Calculated properties

With ωB97M-V//r2SCAN+rVV10, we obtain for HBr adsorbed on Si(100)-(2×1), with one H on each dimer atom (coverage 0.85 per nm², intact) (remark: not checked against measurements) a binding energy to the surface (negative if bound) of -0.19 eV.

With rev-vdW-DF2//r2SCAN+rVV10, we obtain for CoCp(CO)2 adsorbed on dried amorphous SiO2, with strained, exposed Si and 1.4 free OH per nm² (coverage 0.69 per nm², intact) (remark: the same calculation in r2SCAN+rVV10 missed its lab check; one small patch, and a learned potential made the glass; the surface is metastable, as it has a lower form; at best metastable, as a reacted form is lower in r2SCAN+rVV10) a binding energy to the surface (negative if bound) of -0.75 eV.

Calculations on acetylacetone (enol) adsorbed on amorphous Al2O3 with 7.2 OH per nm² (coverage 0.90 per nm², intact) with r2SCAN+rVV10 (remark: not checked against measurements; one small patch, and a learned potential made the glass; the surface is metastable, as it has a lower form) yield a binding energy to the surface (negative if bound) of -1.44 eV.

Calculations on SiI4 on p(2×2)-O/Ru(0001), 0.25 ML O in hcp hollows (coverage 0.99 per nm², intact) with r2SCAN+rVV10 (remark: not checked against measurements; at best metastable, as a reacted form is lower in r2SCAN+rVV10) yield a binding energy to the surface (negative if bound) of -3.31 eV.

With RPA+rSE@PBEsol//r2SCAN+rVV10, we obtain for SiMe3(NMe2) adsorbed on bare monoclinic HfO2(-111) (coverage 0.76 per nm², intact) (remark: not checked against measurements) a binding energy to the surface (negative if bound) of -1.45 eV.